First-principles data

Formula & Space group & Functional & Remark & Formation energy [eV/atom] & experiment \\
\hline
tetragonal CuNbAl$_2$ & P4/mmm & MS1 & - & -0.39 & - \\
orthorhombic TaCo$_5$ & Cmmm & DFT-PBEsol & - & -0.11 & - \\
trigonal V$_2$MoS$_5$Te & P3m1 & SOGGA & doubtful: it includes the strain energy of another functional's geometry & -0.84 & - \\
trigonal HfZr$_3$Ti$_2$N$_6$ & P-3m1 & r2SCAN+SOC & - & -1.90 & - \\
AuLiCuPSe4 & I-4 & r2SCAN+SOC & - & -0.35 & - \\
BaZnGeSi2 & I-4m2 & DFT (LDA) & doubtful: it includes the strain energy of another functional's geometry & -0.26 & - \\
ZnRh₂B₂ & I4/mmm, no. 139 & DFT-r2SCAN & - & -0.36 & - \\
orthorhombic Zn$_3$Ta$_2$O$_8$ & Cmce & r2SCAN+D3(BJ)-ATM & - & -2.33 & - \\
trigonal Y$_3$TeS$_2$ & P-3m1 & DFT-HSE06 & - & -1.97 & - \\
monoclinic ordered Mg$_{0.4}$Zn$_{0.6}$S$_{0.6}$Se$_{0.4}$ & Cm & DFT-r2SCAN & - & -1.17 & - \\
V5TaIr2 & P-4m2 & SevenNet-l3i5 (machine-learned potential) & - & -0.45 & - \\
Ni4GeSi & P4/mmm & r2SCAN+rVV10 & - & -0.26 & - \\
hexagonal LaPt & P6$_3$/mmc & DFT-r2SCAN & - & -1.23 & LaPt (Cmcm): formation enthalpy = -199 kJ/mol (298 K, high temperature calorimetry) \\
cubic CaZrF$_6$ & - & vdW-DF-cx & - & -3.93 & - \\
orthorhombic La$_2$Cu$_2$In & Immm & DFT-r2SCAN & - & -0.36 & - \\
YAl2GaN4 & Pmm2 & RPA@r2SCAN & - & -1.20 & - \\